Calculated properties

| formula | space group | method | remark | result |
|---|---|---|---|---|
| Pa$_{2}$O$_{2}$Se$_{2}$S | #166 | r²SCAN+rVV10 | - | hole mass (in the ab plane) 0.65 m_e; hole mass (along c) 2.0 m_e |
| In$_{3}$BiK$_{4}$O$_{8}$ | #166 | r²SCAN | - | electron density of states mass 0.53 m_e; effective density of conduction states at 300 K 9.8e+18 per cm³; distance to the next conduction band 0.96 eV; hole mass 2.2 m_e; hole density of states mass 7.8 m_e; effective density of valence states at 300 K 5.4e+20 per cm³ |
| CeTl$_{3}$Te$_{3}$ | #11 | r²SCAN+rVV10 | - | sizes of spin moments (with spin-orbit coupling, Ce) 1.04 μB |
| AlIn$_{2}$Pt$_{9}$ | #123 | r²SCAN | - | elastic constant (C11) 298 GPa; elastic constant (C12) 196 GPa; elastic constant (C13) 189 GPa; elastic constant (C33) 299 GPa; elastic constant (C44) 89.2 GPa; elastic constant (C66) 93.5 GPa |
| Ta$_{2}$Hf$_{3}$Ge$_{3}$ | #193 | r²SCAN | - | plasma frequency 2.69 eV; rms Fermi velocity 3.12 ×10⁵ m/s; resistivity times mean free path 24.0 ×10⁻¹⁶ Ω m²; lowest plasma frequency 2.19 eV; highest plasma frequency 3.49 eV; resistivity times mean free path along best axis 16.9 ×10⁻¹⁶ Ω m² |
| Al$_{4}$CuPd$_{3}$Ca$_{2}$ | #115 | r²SCAN | - | width of hyperbolic range 0.00 eV; mean interband ε2 from 800 to 2500 nm 47 |
| Co$_{6}$Fe | #166 | r²SCAN | - | permittivity at 633 nm (ε1) -1.6; permittivity at 633 nm (ε2) 12 |
| Ta4BAs | P4/mcc | r²SCAN | - | interband ε2 (3 eV) 17; interband ε2 (5 eV) 13 |
| Nd4Zr3TiO14 | R-3m | HSE | 4f levels left out | calculated least direct gap 4.90 eV |
| RuLu$_{3}$ | #62 | r²SCAN | - | shear modulus 35.1 GPa; Young's modulus 90.8 GPa; Poisson ratio 0.29; density 10.7 g/cm³; hydrostatic bulk modulus 73.2 GPa; universal anisotropy index 0.25 |
| C$_{12}$H$_{16}$Cl$_{4}$N$_{2}$Pd | #12 | r²SCAN+rVV10 | - | mean Bader charge (N) -1.37 e; mean Bader charge (H) 0.15 e; mean Bader charge (Pd) 0.67 e; mean Bader charge (C) 0.17 e; mean Bader charge (Cl) -0.58 e |
| VScC$_{2}$ | #194 | r²SCAN | - | unscreened plasma energy of free electrons 4.48 eV; least unscreened plasma energy over polarisations 3.55 eV; lowest plasmon 11.80 eV; sunlight absorbed by an opaque piece 49 %; daylight through a 10 nm film 42 %; width of hyperbolic range 0.00 eV |